r²SCAN run on monoclinic Al8V5 [Cm, No. 8] finished: net magnetization = 0.040 T, degree of spin polarisation at the Fermi energy = 8 %
r²SCAN run on hexagonal Fe4HfB [P6/mmm, No. 191] finished: net magnetization = 1.28 T, degree of spin polarisation at the Fermi energy = -17 %
r²SCAN run on orthorhombic CuPd6Fe2 [Fmmm, No. 69] finished: net magnetization = 0.80 T, degree of spin polarisation at the Fermi energy = -56 %
r²SCAN run on ScTaFeCo [F-43m] finished: net magnetization = 0.22 T, degree of spin polarisation at the Fermi energy = 71 %
r²SCAN+rVV10 run on C20H28CuNa2O26 [C2/m] finished: net magnetization = 0.016 T
r²SCAN+U run on VF3 [C2/c] finished: net magnetization = 0.46 T
r²SCAN+U run on monoclinic CrK2CsF6 [P2_1/c, No. 14] finished: net magnetization = 0.19 T
r²SCAN+U run on monoclinic AlMn3Ca4O10 [Pm, No. 6] finished: net magnetization = 0.22 T
r²SCAN+U+rVV10 run on CsMgMoCl6 [P312] finished: net magnetization = 0.13 T
r²SCAN+U run on columbite nickel niobate finished: net magnetization = 0.23 T
r²SCAN run on Y3GeC [Cmcm] finished: net magnetization = 0.13 T, degree of spin polarisation at the Fermi energy = 49 %
r²SCAN run on BaRhZnIn2 [P4/mmm] finished: net magnetization = 0.029 T, degree of spin polarisation at the Fermi energy = -10 %
r²SCAN run on orthorhombic Co5Sc2P3 [Cmc2_1, No. 36] finished: net magnetization = 0.28 T, degree of spin polarisation at the Fermi energy = 31 %
r²SCAN run on tetragonal IrLa4 [I4_1/amd, No. 141] finished: net magnetization = 0.052 T, degree of spin polarisation at the Fermi energy = 15 %
r²SCAN run on cubic IrHfSr2O6 [Fm-3m, No. 225] finished: net magnetization = 0.089 T, degree of spin polarisation at the Fermi energy = -98 %
r²SCAN+U run on rhombohedral PuIn2NaBr6 [R3, No. 146] finished: net magnetization = 0.16 T